{"compound": "sodium beryllium fluoride (Na3Be2F8)", "space_group": "R-3m", "method": "hybrid DFT (HSE06)", "computed energy gap for one spin direction [eV]": 9.90}